Calculated properties

We ran DFT-HSE06 on low-density amorphous InGaZnO4 (5.24 g/cm³) with one O atom replaced by N (at an O site originally bonded to Ga at 1.86 Å, Ga at 1.90 Å, Zn at 2.03 Å, Zn at 2.27 Å) (remark: a learned potential made the glass; not checked against measurements, and a related check on crystals missed; a single hole may be bound too weakly; one site in one model) and found that its transition level below conduction band (0/-1) is 1.34 eV and its transition level above valence band (0/-1) is 1.13 eV.